monoclinic ZrPtSSe3 (space group Cm, No. 8) by HSE12s -> calculated bandgap energy 1.0 eV
orthorhombic ordered MoSi0.5Ge1.5 (space group Amm2, No. 38) by WC -> electronic density of states near the Fermi level (within about 0.4 eV) 0.219 states/eV per atom